First-principles data

Within DFT (PBEsol), the Ta-Ru-Rh compound TaRuRh2 (P4/mmm, No. 123) is found to have a Debye temperature from elastic constants of 464.8 K.

Within DFT (LDA), RbAg3TeSe (P3m1, No. 156) is found to have a Debye temperature from elastic constants of 145.2 K.

La6As2SbBi3 (C2/m, No. 12) was studied in DFT (PBEsol), where its Debye temperature from elastic constants equals 216.2 K.

Within DFT (r2SCAN), AgAlSiTe4 (I-4) is found to have a Debye temperature from elastic constants of 198.8 K.